DFT results

[PBE] 1T-LiS2V (remark: not the ground state): computed electronic band gap = 0.00 eV